- a-Al<sub>2</sub>O<sub>3</sub> slab with 7.2 surface OH per nm², reaction [C5H7O2]* + Mo(MeCp)(CO)2(NO) → [C5H7O2]Mo(MeCp)(CO)(NO)* + CO (Mo(MeCp)(CO)2(NO) = dicarbonyl(methylcyclopentadienyl)(nitrosyl)molybdenum) at a full inhibitor layer of acetylacetone (enol) (bound by Hacac + OH* → C5H7O2* + H2O; 3.6 per nm²), less one molecule per cell,, 1.11 nm² periodic slab model: ωB97M-V//r²SCAN+rVV10 (remark: not checked against measurements; an unconfirmed saddle; one patch of a glass that a learned potential made; the slab has a lower form) energy of the transition state with respect to the separated reactants 1.45 eV, activation barrier from the adsorbed state 2.19 eV
- (2×1)-reconstructed Si(100) surface with one Cl per dimer atom, of which 6.8 per nm² are then replaced with F, recoil ejection of F from the surface, outward normal impulse on an outermost fluorine atom bound to 1 surface silicon atom, 1.18 nm² simulation cell at 0 K: r²SCAN molecular dynamics (remark: this method missed its lab check on differences between elements' cohesive energies) recoil energy at the ejection threshold 6.78 eV, threshold recoil energy as a multiple of the removal energy without relaxation 1.19
- the reactant complex of the gas-phase ligand exchange Rh(Me-amd)(CO)2 + BH3 → RhH(CO)2 + BH2N(C(CH3)(NCH3))(CH3), singlet; Me-amd: N,N'-dimethylacetamidinate: PBE0-D3(BJ)//ωB97X-D3(BJ) (remark: not checked against measurements) H(298 K) − ΣH(free reactants, 298 K) -122.1 kJ mol⁻¹
- reaction HOCO(g) + e⁻ → CO<sub>2</sub>(g) + H⁻(g), parent molecule: hydroxyformyl radical: r²SCAN-D4//ωB97X-D3(BJ) (remark: not checked against measurements) 0 K thermochemical threshold energy -0.68 eV
- Ti(N(CH3)2)2Cl2 adsorbed on Si-terminated C54-TiSi2(111) precovered with 17.6 Si per nm², periodic surface cell of 1.36 square nanometres: rev-vdW-DF2 (remark: the surface itself rearranges; the layer rearranges into a lower form than its reference; the layer has a lower arrangement that the search missed; the search may have missed a lower arrangement of the layer) largest Ti-N bond length inside the adsorbate 1.89 Å, largest C-N bond length inside the adsorbate 1.46 Å, largest Ti-Cl bond length inside the adsorbate 2.27 Å
- amorphous HfO2, reaction Hf-O + HCl → Hf-Cl + H-O of one molecule with one Hf-O bond, at one 2.21 Å bond picked for a low transition state, with the attacked Hf bonded to 7 O, and the leaving O to 3 Hf at angles of 93° and 122° to the bond: r²SCAN on r²SCAN+rVV10 geometries (remark: the same calculation in r2SCAN+rVV10 missed its lab check on reaction energies; a learned potential made the glass; other bonds change too; the search is unsure in glasses with a metal; the molecule falls apart with no barrier; the attacked bond doesn't fully break; includes a lasting rearrangement of the glass) overall reaction energy from the free gas molecule and guest-free glass to the product (negative if downhill) 1.09 eV
- gaseous TeBr2, name: tellurium dibromide: binary-encounter-Bethe (BEB) theory on Hartree-Fock orbitals with an ωB97M-V threshold (remark: not checked against measurements) electron-impact total ionization cross section (TICS) at 70 eV 12.7 Å², electron-impact total ionization cross section (TICS) at 100 eV 11.7 Å², electron-impact total ionization cross section (TICS) at 200 eV 8.59 Å², electron-impact total ionization cross section (TICS) at 500 eV 4.74 Å², electron-impact total ionization cross section (TICS) at 1000 eV 2.80 Å²
- α-cristobalite SiO2(101) with 4.9 single silanols per nm², band of the bend of OH bonded to Si (2 modes per cell) at the reacting site before the step O-HfCl3* + H2O → O-HfCl2(OH)* + HCl (earlier: HfCl4 binds at O-H and loses Cl as HCl), 1.6 nm² cell: r²SCAN+rVV10 (remark: less sure, as it couples to atoms that were held) relative weight of the specified vibration in the band 77 %
- amorphous form of InGaZnO<sub>4</sub>, In atom (bonded to 5 O at 2.09 to 2.25 Å), quenched structure 2, no defects: r2SCAN (remark: such values missed their lab check, which had only other elements; a learned potential made the glass) QCC C_Q for In-115 304 MHz, electric-field-gradient (EFG) asymmetry η 0.31
- copper at the coincidence-lattice interface of rhodium (111) with the tantalum-terminated (0001) face of WC-type TaN, solute replacing the most open Rh atom, one per 1.00 nm², 16:13 surface-cell coincidence, 13.9° rotation, strain on TaN 1.5% and 1.5%: r2SCAN (remark: not checked against measurements; an idealized interface, with no sites tried inside the TaN) impurity segregation energy with respect to the substitutional position in bulk Rh (negative = attractive) 0.08 eV
- glassy SiO_x at x = 1.5 (Si<sub>44</sub>O<sub>66</sub> structural model), reaction Si-O + H2O → Si-OH + H-O of one molecule with one Si-O bond, representative scissile bond of 1.6 Å, attacked Si center 4-fold coordinated by O, departing O 2-fold by Si with a bond angle of 156°: PBE0-D3(BJ) on r²SCAN+rVV10 geometries (remark: the glass is a bond-switching model; the attacked bond doesn't fully break; a higher saddle may lie on the way) calculated E<sub>LUMO</sub> − E<sub>HOMO</sub> at Γ for the TS cell 4.46 eV
- 3-atom Ru cluster on TiN(111) capped by 1 ML F occupying the N sites of the following layer, lowest-energy isomer located, incl. any surface reaction: r²SCAN+rVV10 (remark: this method missed its lab check; it reacts with the surface, and a lower structure may well be missing; an idealized termination) binding energy per atom relative to isolated adatoms (positive = bound) 1.38 eV, ΔE per atom relative to bulk metal 2.69 eV, per-atom atomization energy of the supported cluster, to free atoms and the bare surface 3.98 eV
- Si(001)-(2×1):H surface, apart from the reacting sites, reaction SiH2Cl2(g) → SiH2Cl* + Cl* (dissociative adsorption) at the two atoms of one dimer (bare Ge and bare Ge), 2.36 nm² simulation cell: transition-state theory on HSE06-D3(BJ)//r²SCAN+rVV10 (remark: r2SCAN+rVV10 missed its lab check on barriers) log10 of the surface reaction rate constant in s⁻¹, starting from the adsorbed state, at 800 °C 10.4, log10 of the surface reaction rate constant in s⁻¹, starting from the adsorbed state, at 1000 °C 10.6
- B2 RhIn, r²SCAN geometry: r²SCAN + Boltzmann transport with a constant mean free path (remark: not checked against measurements; the lattice has imaginary phonons at 295 K in one or more functionals) transverse ordinary magnetoresistance Δρ/ρ<sub>0</sub> (three-axis mean, B × mean free path = 100 T·nm) 0.75 %, transverse ordinary magnetoresistance Δρ/ρ<sub>0</sub> (three-axis mean, B × mean free path = 1000 T·nm) 29 %, longitudinal orbital MR (three-axis average, field × mean free path = 100 T nm) 0.083 %, longitudinal orbital MR (three-axis average, field × mean free path = 1000 T nm) 1.9 %
- third transition state in the aqueous cleavage of the Si-Si bond of SiH(GeH3)(SiH3)-SiH3 (a cluster model of SiGe) by F⁻, 3 further explicit waters, etchant at 1 mol/L, associative path; at this point: Si-O forms and H transfer: B3LYP-D4/C-PCM Si–Si distance to the leaving group 4.571 Å, absolute value of the imaginary frequency 859 cm^-1, interatomic distance r(Si-O) for the developing bond 2.154 Å, forming bond–leaving group bond angle 36 degrees
- LiNbO3-type LiTaO<sub>3</sub>, interstitial Ar: HSE06 (remark: the guest may have taken a host atom's site) d<sub>min</sub>(Ar–Li), q = +4 2.19 Å, d<sub>min</sub>(Ar–Li), q = +3 2.20 Å, d<sub>min</sub>(Ar–Li), q = +2 2.20 Å, d<sub>min</sub>(Ar–O), q = 0 2.40 Å
- Al(CH<sub>3</sub>)<sub>3</sub>F on W(110): optB88-vdW//rev-vdW-DF2 (remark: the same calculation in rev-vdW-DF2 missed its lab check; a pose with a barely broken bond is lower; some starts fell apart, so it may be short-lived) formation energy relative to Al(s), CH<sub>4</sub>(g), HF(g) and H<sub>2</sub>(g) -1.11 eV
- silicon-doped wurtzite Al<sub>0.75</sub>Sc<sub>0.25</sub>N (6.25% of the cation sites) with 2.08% compensating cation vacancies, zero stress, one Al<sub>32</sub>Sc<sub>12</sub>Si<sub>3</sub>N<sub>48</sub> special quasirandom structure (SQS), single-domain: r2SCAN (remark: the same calculation in r2SCAN+rVV10 missed its lab check) piezoelectric tensor component d<sub>33</sub> 13.1 pm/V, piezoelectric tensor component d<sub>31</sub> -4.5 pm/V, piezoelectric tensor component d<sub>15</sub> -2.6 pm/V, d<sub>33,f</sub> with in-plane substrate clamping, along c 8.79 pm/V
- BN in F-43m, Cl on N's site, charge +2, no free-carrier scattering, 1e20 defects/cm³: HSE06 (partly with r²SCAN force constants) + T-matrix and Boltzmann transport (remark: the same calculation in r2SCAN missed its lab check on dopants that give free carriers; the defect's scattering is probably a little low; from a small supercell, whose images affect the defect strongly) phonon heat conductivity at a temperature of 200 K 962 W/(m K), phonon heat conductivity at a temperature of 400 K 364 W/(m K), phonon heat conductivity at a temperature of 600 K 286 W/(m K)
- bare (001) face of beta-Mo<sub>2</sub>N, surface N atom (bonded to 6 Mo; 2.3 Å below the surface's top heavy atom; one of 8 alike): PBEsol ΔSCF on r²SCAN+rVV10 geometries (remark: its lab check passed, but had no case like this) N 1s core-level binding energy relative to E<sub>F</sub> (calibrated against one experimental peak) 398.59 eV, E<sub>B</sub>(N 1s) − E<sub>B</sub>(substrate N 1s) 0.17 eV
- [Al(C<sub>6</sub>H<sub>6</sub>NO<sub>6</sub>)(H<sub>2</sub>O)<sub>2</sub>](aq), octahedral, singlet, ligand bound by 1 amine N and 3 carboxyl O; ligand, in any protonation state: nitrilotriacetate: B3LYP-D4/C-PCM with 12 explicit outer waters d<sub>av</sub>(Al–O_carboxyl) 1.890 Å, d<sub>av</sub>(Al–N_amine) 2.112 Å, average Al–O distance to the coordinated water molecules 1.873 Å, H-bond count with outer waters (solute as donor) 4, number of H-bonds accepted from outer-shell waters 5
- amorphous In-Zn oxide (In:Zn = 1:1), O atom (bonded to 4 In; 3.55 Å from the defect) at interstitial H (charge -1; as a hydroxyl; nearest metals Zn at 2.3 Å, In at 2.5 Å, In at 2.6 Å, In at 2.8 Å and In at 2.8 Å): r2SCAN (remark: not checked against measurements; a learned potential made the glass; metals trap two of the electrons, and in HSE06 such forms are almost never as stable as charge +1; includes a lasting rearrangement of the glass; without the cell's charged background, about 0.2 eV higher per unit of positive charge; with the core hole its sign may differ) O 1s BE shift (initial state only) vs. mean O BE of the defect-free film 0.26 eV, change in the atom's initial-state O 1s binding energy on introducing the defect -0.28 eV
- AlH<sub>2</sub>I(a) → AlHI(a) + H(a) on RhAl(110)-Al/Rh: harmonic transition-state theory on optB88-vdW//rev-vdW-DF2 (remark: the same calculation in rev-vdW-DF2 missed its lab check on barriers) reactive sticking coefficient at 300 °C (log10) 0.0
- Cu/TiN/Cu trilayer of fcc Cu(111) and rock-salt TiN(001), the TiN being 2 atomic planes thick, stacking sequence from the bottom, 5:3:5 surface-cell match, coherency strain at most 2.3%, relative azimuthal rotation of close-packed rows between neighbours 14° then 14°, untwinned leads of identical orientation: r2SCAN (remark: an idealized interface) TiN/upper Cu interfacial interlayer spacing 2.41 Å, d<sub>min</sub>(N-Cu) between the TiN and the top Cu 2.17 Å, d<sub>min</sub>(Ti-Cu) between the TiN and the top Cu 2.61 Å